Simulation summary

r²SCAN+rVV10 with PBEsol's Born charges and ε∞ run on perovskite SrTiO3 with 1 Mg_Ti and 2 Ta_Ti substitutions in 8 formula units, stress-free P1 cell, most stable ordering found, pseudocubic frame with a ≤ b ≤ c, single-domain state at 0 K, strain held fixed (remark: this method missed its lab check; a very soft mode makes the permittivity uncertain along one axis; the cell is polar, so this may be a frozen ferroelectric's response; its symmetry isn't settled; omits the quantum motion that keeps real SrTiO3 non-polar) finished: ⟨ε_s⟩ = 264, static dielectric tensor component ε_aa = 359, static permittivity in the b direction = 375, static k value in the c direction = 56.6
DFT-r2SCAN run on monoclinic ZrO2 (P21/c) with uncompensated O vacancies on 3.12% of O sites, in-plane lattice fixed to that of the (001)-oriented polar phase under +2% biaxial strain, own lowest-energy orientation, Zr32O62 supercell (remark: not checked against measurements) finished: mean static dielectric constant at fixed strain = 20.3, out-of-plane static dielectric constant at constant strain, long and twofold axes lying in the film plane = 23.0, ε_∞ (mean) = 5.43, smallest principal static relative permittivity, strain-clamped = 17.0, second-largest principal static permittivity at constant strain = 20.9, maximum principal static dielectric constant, strain-clamped = 23.0
DFT (LDA) run on perovskite CaTiO3, (001) film clamped to the lattice of SrRuO3, space group Pmn21, pseudocubic axes a ≤ b, single domain at 0 K and fixed strain (remark: the same calculation in r2SCAN+rVV10 missed its lab check; the cell is polar, so this may be a frozen ferroelectric's response; r2SCAN+rVV10 overestimates undoped CaTiO3's permittivity) finished: ⟨ε_s⟩ = 62.3, static k value in the film thickness direction = 60.6, static dielectric tensor component ε_aa = 63.2, static permittivity in the b direction = 63.2, static k value in the c direction = 60.6
DFT (LDA) run on perovskite SrTiO3, (110) film clamped to the lattice of LaNiO3, space group Imma, pseudocubic axes a ≤ b, single domain at 0 K and fixed strain (remark: the same calculation in r2SCAN+rVV10 missed its lab check; functionals disagree over twofold along one direction; functionals disagree on whether it's polar; omits the quantum motion that keeps real SrTiO3 non-polar) finished: ⟨ε_s⟩ = 333, static k value in the film thickness direction = 479, static dielectric tensor component ε_aa = 448, static permittivity in the b direction = 468, static k value in the c direction = 83.3
DFT (LDA) run on tetragonal (P42/nmc) HfO2 with Ti on 6.25% of the cation sites, clamped to the polar phase's (111) plane at -1% biaxial strain, in its own lowest orientation, one quasi-random Hf30Ti2O64 cell (remark: the same calculation in r2SCAN+rVV10 missed its lab check; the tetragonal cell is distorted, and is tetragonal only on average; linear only in small fields) finished: mean static dielectric constant at fixed strain = 35.3, out-of-plane static permittivity at fixed strain, fourfold axis about 55° from the film normal = 32.3, smallest principal static relative permittivity, strain-clamped = 19.5, second-largest principal static permittivity at constant strain = 37.2, maximum principal static dielectric constant, strain-clamped = 49.1
DFT-PBEsol run on N-doped Pca2₁ HfO2 with N substituting on 3.12% of the anion sublattice and compensating O vacancies on 1.56% of O sites, 0% biaxially strained (111) film, modeled with a cell of Hf32O61N2 (remark: not checked against measurements) finished: mean static dielectric constant at fixed strain = 22.2, out-of-plane static dielectric constant at fixed strain = 22.1, ε_∞ (mean) = 5.21, static dielectric constant along the long a axis at fixed strain = 20.1, ε_22^S (static) = 23.8, clamped static relative permittivity along the polar axis c = 22.7
DFT (LDA) run on polar orthorhombic (Pca21) HfO2, (001) film at +1% biaxial strain (remark: not checked against measurements) finished: mean static dielectric constant at fixed strain = 22.0, out-of-plane static dielectric constant at fixed strain = 21.5, ε_∞ (mean) = 5.16, static dielectric constant along the long a axis at fixed strain = 19.7, ε_22^S (static) = 24.8, clamped static relative permittivity along the polar axis c = 21.5
r²SCAN+rVV10 run on monoclinic (P21/c) Hf0.5Zr0.5O2 where Gd and Ge occupy 12.5% and 6.25% of the cation sites and compensating vacancies occupy 3.12% of the O sites, 0 GPa, Hf13Zr13Gd4Ge2O62 quasirandom supercell, single configuration (remark: the cell is held, and may deform if free) finished: mean static dielectric constant at fixed strain = 18.4, smallest principal static relative permittivity, strain-clamped = 15.8, second-largest principal static permittivity at constant strain = 18.9, maximum principal static dielectric constant, strain-clamped = 20.6
DFT (LDA) run on CaTiO3 perovskite (2 Nb_Ti + 1 Ca vacancy per 8 f.u.), stress-free P1 cell, most stable ordering found, pseudocubic frame with a ≤ b ≤ c, single-domain state at 0 K, strain held fixed (remark: the same calculation in r2SCAN+rVV10 missed its lab check; the cell is polar, so this may be a frozen ferroelectric's response; r2SCAN+rVV10 overestimates undoped CaTiO3's permittivity) finished: ⟨ε_s⟩ = 101, static dielectric tensor component ε_aa = 106, static permittivity in the b direction = 119, static k value in the c direction = 78.6
DFT-PBEsol run on rutile TiO2 with 2 Al for Ti and 1 O vacancy in 16 formula units, lowest arrangement found, (110) film at -2% biaxial strain, space group Fmm2, the ideal rutile cell's axes a ≤ b, single domain at 0 K and fixed strain (remark: the same calculation in r2SCAN+rVV10 missed its lab check; the rutile cell can't hold a distortion that may lower it; for one orientation of the dopants; undoped rutile TiO2 comes out much too soft) finished: ⟨ε_s⟩ = 67.8, static k value in the film thickness direction = 36.3, static dielectric tensor component ε_aa = 36.4, static permittivity in the b direction = 36.4, static k value in the c direction = 131
DFT (LDA) run on rutile TiO2 with 1 O replaced by N and 1 by F in a supercell of 8 formula units, energetically preferred among the configurations studied, no residual stress, space group No. 8 (Cm), a ≤ b (ideal rutile host axes), monodomain at 0 K with strain held fixed (remark: the same calculation in r2SCAN+rVV10 missed its lab check; undoped rutile TiO2 comes out much too soft) finished: ⟨ε_s⟩ = 108, static dielectric tensor component ε_aa = 90.4, static permittivity in the b direction = 90.4, static k value in the c direction = 144
r²SCAN+rVV10 run on tetragonal (P42/nmc) ZrO2 with uncompensated vacancies on 4.69% of the O sites, stress-free, Zr32O61 cell (remark: this method missed its lab check) finished: mean static dielectric constant at fixed strain = 46.3, smallest principal static relative permittivity, strain-clamped = 18.9, second-largest principal static permittivity at constant strain = 57.7, maximum principal static dielectric constant, strain-clamped = 62.3